- C16H12FIO3S in P-1: r2SCAN+rVV10 theoretical Eg^dir (with SOC) 3.29 eV
- V4CoIr5 in P4/mmm: DFT-r2SCAN V/N 13.5 Å³ per atom